First-principles data

compound	space group	method	result
SnGeSSe3	Pm	r2SCAN+D3(BJ)	formation energy referenced to the Pmn21 phases of Sn₂SSe₃ and Ge₂SSe₃ 20.04 meV/atom
Ba₂CaS₄Sr	P2/m	HSE06	calculated min. direct gap 3.162 eV
Au₂LaNbTa	I4̄m2	SCAN	density of states within about 0.2 eV of the Fermi energy 1.205 states/eV per atom
MoTi4C5	I4/m	LDA	density of states within about 0.2 eV of the Fermi energy 0.304 states/eV per atom
BaCdGaPd	R3m	r2SCAN+SOC	density of states within about 0.2 eV of the Fermi energy 0.573 states/eV per atom; average electron speed at the Fermi level 5.088 10⁵ m/s
InSc₈ZnZr₂	I4/mmm	HSE06	density of states within about 0.4 eV of the Fermi energy 0.996 states/eV per atom
Cl₄CuNa₃	I4̄2m	r2SCAN	static εr 4.1
CdCl₃Cs₂I	I4mm	PBEsol	calculated min. direct gap 2.719 eV
CrHfN₃W	P3m1	HSE06	bulk modulus 302 GPa
Si₆TiVW	Fmm2	r2SCAN	density of states within about 0.2 eV of the Fermi energy 0.282 states/eV per atom
InAlGe2	P4/mmm	PBEsol	lowest q = 0 optical phonon frequency ν_opt (minus sign if imaginary) 56.75 cm^-1
ClIrTe	P3m1	LDA	volume 22.1 A^3/atom